B2GP-PLYP-D3(BJ)//ωB97X-D3(BJ) gives the gas-phase dissociative electron attachment e⁻ + Zr(SiH3)Cl3 → ZrCl3⁻ + SiH3 (remark: not checked against measurements; a ground state's spin is unsure; spin-contaminated) a thermochemical threshold E_th(0 K) of 1.12 eV. PBE0-D3(BJ) gives the gas-phase reaction BH2Me → BH2 + Me an initial-state B-C bond length for the ligand that is lost of 1.548 Å, a total bond order to the leaving ligand (Wiberg-Mayer analysis) of 1.09, a relaxed force constant of the cleaved bond, before cleavage of 391 N/m, a Q_Bader(L), L = leaving ligand, reactant geometry of -0.66 e and a non-ZPE-corrected dissociation energy to fragments in their unrelaxed geometries of 502 kJ/mol. r2SCAN+rVV10 predicts that the reaction Ta-N + H2O → Ta-OH + H-N of one molecule with one Ta-N bond in amorphous phase of Ta3N5 (at one 2.09 Å bond picked as typical, with the attacked Ta bonded to 5 N, and the leaving N to 4 Ta at angles of 97°, 99° and 148° to the bond, in the product) (remark: a learned potential made the glass; other bonds change too; the attacked bond doesn't fully break) has a Ta–N distance (attacked atom to leaving atom) of 2.18 Å, a distance from the molecule-derived O to the attacked Ta site of 2.16 Å, a distance d(O–H) between the molecule's O and the H being transferred of 1.99 Å and a r(leaving N···transferred H) of 1.04 Å. ωB97X-D3(BJ) gives gaseous SnCl3(OPh) (name: trichloro(phenoxo)tin) a zero-point energy E_ZP of 2.704 eV. ωB97X-D3(BJ) gives gaseous GeH2(py)⁺ (doublet, cation of: dihydrido(pyridine)germanium) a net Hirshfeld charge on the Ge atom of 0.44 e, a Hirshfeld charge per terminal H on the central Ge atom of -0.01 e, a Hirshfeld charge on the pyridine ligand of 0.58 e, a Hirshfeld spin on Ge of 0.78, a Hirshfeld spin population ρ_spin of each single-atom H substituent on the central Ge of 0.07 and a Hirshfeld spin population on the pyridine ligand of 0.08. optB88-vdW//rev-vdW-DF2 predicts that the CN(a) → C(a) + N(a) step on a NiSi2(111) slab with Si termination (remark: not checked against measurements) has a ΔE_rxn (species adsorbed separately) of 1.84 eV. rev-vdW-DF2//r2SCAN+rVV10 gives HfCl4 adsorbed on a full inhibitor layer of acetylacetone (enol) (bound by Hacac → C5H7O2* + ½ H2; 3.3 per nm²) on pristine Mo(110) (1.54 nm² surface unit cell) (remark: not checked against measurements) an E_ads of the molecule (negative = bound) of -0.41 eV. HSE06 on r2SCAN geometries predicts that an In atom (neighbours O at 2.08, 2.10, 2.14 and 2.24 Å; nearest metal In at 3.26 Å; 2.17 Å from the defect) at an O vacancy (charge +1; the missing O was bonded to 2 In and 2 Zn; nearest metals In at 1.9 Å, In at 2.2 Å, Zn at 2.4 Å, Zn at 3.1 Å and Zn at 3.6 Å) in amorphous InGaZnO4 with a low mass density of 5.53 g cm⁻³ (remark: not checked against measurements; a learned potential made the glass; this method's Ga and In couplings were 30 to 70% too small in two measured radicals; the isotropic part lacks core polarization; this form is never the stable one in HSE06) has a ¹¹⁵In isotropic hyperfine coupling constant of 1087 MHz, a principal ¹¹⁵In hyperfine coupling constant of least magnitude of 1064 MHz, a ¹¹⁵In A-tensor principal value (middle by absolute value) of 1068 MHz and a ¹¹⁵In HFCC (largest-magnitude principal component) of 1130 MHz.